crystal  symmetry  system  method  result
zinc-blende HfC  F-43m  (110) surface, 14.3 Å film  DFT (PBE)  calculated band gap 0.16 eV
Al6As5Sb  P3m1  -  HSE06 hybrid DFT  calculated widest gap near the Fermi level 1.296 eV; calculated gap between filled and empty levels 1.296 eV
Cd2HgS2Se(010) surface  Cm  6.2 Å slab  HSE06@PBE  electron affinity 4.08 eV
SnS2  Pa-3  -  DFT (PBE)  volume 21.8 Å³ per atom